DFT results

## monoclinic zirconia (P21/c, #14), pair made of Ga incorporated on the Zr sublattice and F in an interstitial position (Ga_Zr–F_i), O site (3 × Zr, 2.05–2.16 Å), q = 0
DFT-r2SCAN results
remark: such values missed their lab check
initial-state O 1s binding-energy shift from the perfect crystal (one atom 3.1 Å from the defect's centre): 2.92 eV
initial-state O 1s binding-energy shift from the perfect crystal (one atom 3.2 Å from the defect's centre, the lower in value of 2 sorts there): -0.14 eV
initial-state O 1s binding-energy shift from the perfect crystal (one atom 3.2 Å from the defect's centre, the higher in value of 2 sorts there): -0.03 eV
initial-state O 1s binding-energy shift from the perfect crystal (one atom 3.5 Å from the defect's centre): 0.19 eV
initial-state O 1s binding-energy shift from the perfect crystal (one atom 3.8 Å from the defect's centre): 0.08 eV
initial-state O 1s binding-energy shift from the perfect crystal (one atom 3.9 Å from the defect's centre): -0.36 eV